Formula; Symmetry; Theory; 1D u_rms(Te) at 298 K (r2SCAN+rVV10) [Å]
TmTe2; P4/nmm; r²SCAN+rVV10, harmonic; 0.098